Computed values

crystal & symmetry & method & remark & ΔH$_{mix}$ relative to LiAlSe$_2$ (I$\bar{4}$2d) and NaAlSe$_2$ (I$\bar{4}$2d) [meV atom⁻¹] \\
\hline
NaLiAl2Se4 & I-4 & sX-LDA & doubtful: it includes the strain energy of another functional's geometry & 20.39 \\